Formula & Space group & System & Method & Remark & Result \\
\hline
fivefold-coordinated site on GaF$_3$(01$\bar{1}$2) & - & reaction Ga(acac)3* → Ga vacancy + Ga(acac)3(g) at a top Ga atom (originally bonded to 5 F), lateral cell area of 2.01 nm² & rev-vdW-DF2//r2SCAN+rVV10 & not checked against measurements; a state may be metastable & energy required for desorption of the etch product 2.54 eV \\
Mo(110) with 3.6 F/nm² on the terrace & - & etch step *MoOF2 + *F → MoOF3(g) (the Mo is an adatom, and takes F from the terrace), lateral cell area of 1.12 nm² & transition-state theory on RPBE//r2SCAN+rVV10 & not checked against measurements; the products lie above the transition state & log10 of the barrier-crossing rate constant in s⁻¹ at 25 °C 6.0; log10 of the barrier-crossing rate constant in s⁻¹ at 250 °C 8.7; log10 of the barrier-crossing rate constant in s⁻¹ at 600 °C 10.2 \\
a 2-atom Ru cluster on Si(100)-(2×1), with one Cl on each dimer atom & - & lowest form found, including any reaction with the surface & DFT (PBEsol) & the same calculation in r2SCAN+rVV10 missed its lab check; may include a change of the surface itself; an atom lies within the surface; it reacts with the surface, and a lower structure may well be missing & energy per atom relative to the bulk metal 1.60 eV; E$_{bind}$ per atom, free-atom reference (positive = stable) 6.17 eV \\
pristine RuAl (110) facet & - & surface Ru atom (bonded to H, 6 Al and 4 Ru, and to C of the adsorbate; 0.1 Å above the adsorbate-free surface's top heavy atom; one of 2 alike) beside intact adsorbed Sn(NMe2)4, surface concentration Γ = 1.00 nm⁻² & r2SCAN ΔSCF on r2SCAN+rVV10 geometries & its lab check passed, but had no case like this; partly dissociated, with a bond stretched by over 18%; its calibration, in a metal, may not carry over; at best metastable, as a reacted form is lower & Ru 3d5/2 XPS peak position on a Fermi-referenced binding-energy scale calibrated with one measured line 278.71 eV \\
β-Si$_3$N$_4$(0001) with NH$_2$ and NH coverages of 6.0 and 6.0 nm⁻² & - & band of the C-H stretch of CH3 bonded to N (the lower in wavenumber of 2 such; 2 modes per cell) at the reacting site after the step N-H* + SiMe2(NMe2)2 → N-SiMe2(NMe2)* + HNMe2, lateral cell size 1.5 nm² & r2SCAN+rVV10 & not checked against measurements; the product may have lower forms & infrared intensity I$_⊥$ (per cell, field perpendicular to the surface plane) 120 km/mol \\
In$_3$AlAs$_4$ & P$\bar{4}$3m, cubic & point defect Ru$_\text{In}$, ordered alloy & DD-RSH-CAM & spin-orbit coupling matters here, and is left out; less sure for a partly filled d or f shell; a lower state may be missing & (+/0) donor level above the valence band 0.54 eV; (+/0) donor level below the conduction band 0.61 eV; (0/−) acceptor level above the valence band 0.92 eV; (0/−) acceptor level below the conduction band 0.23 eV \\
removal of NO from gaseous Fe(CO)(NO) to leave Fe(CO) & - & - & B2GP-PLYP-D3(BJ)//ωB97X-D3(BJ) & not checked against measurements; the double hybrid and the other functionals disagree; a ground state's spin is unsure & bond cleavage energy at 0 K 1.51 eV \\
gas-phase reaction SiH3(nBu) → SiH3 + nBu & - & - & PBE0-D3(BJ) & - & d(Si-C) to the leaving ligand in the reactant 1.875 Å; total Wiberg-Mayer bond order to the leaving ligand 0.93; k$_{rel}$ (relaxed force constant) of the bond undergoing dissociation 281 N/m; Σq_Bader over the atoms of the leaving ligand, reactant state -0.67 e; vertical bond dissociation energy, electronic energy only 395 kJ/mol \\
surface reaction cyclo[C(CHCH)CHCHCHCH](ads) → cyclo[C(CHC)CHCHCHCH](ads) + H(ads) on Ru(0001) & - & - & optB88-vdW//rev-vdW-DF2 & not checked against measurements & ΔE$_{rxn}$ (species adsorbed separately) -0.18 eV \\
bare Co(0001) surface & - & ordered monolayer of the thiol C8H18S (R-SH → RS* + ½ H2, R = octyl), 4.76 × 10¹⁴ molecules/cm², 1 per cell & rev-vdW-DF2 & this kind of calculation missed its lab check; such tilts were far too large & tail-group tilt (from surface normal) 38 ° \\
amorphous Al$_2$O$_3$ surface bearing 7.2 OH groups per nm² & - & reaction O-H* + HfCl4 → O-HfCl3* + HCl at a full inhibitor layer of ethanol (bound by EtOH + OH* → C2H5O* + H2O; 5.4 per nm²), A = 1.11 nm², P = 10 Pa & transition-state theory on r2SCAN+rVV10 & not checked against measurements; one patch of a glass that a learned potential made; the slab has a lower form; with estimated vibrations & log10 of the pre-exponential factor for the reaction from the adsorbed state in s⁻¹ at 250 °C 13.1; log k (base 10, k in s⁻¹) for the surface reaction from the adsorbed state at 250 °C 3.6 \\
ordered inverse spinel zinc orthostannate & P4$_1$22, tetragonal & point defect Au$_\text{Zn}$, 4c Wyckoff site, 4 O neighbors, mean distance 1.99 Å & hybrid DFT (HSE06) & - & emission FWHM at 300 K for hole capture in charge state -1 0.55 eV \\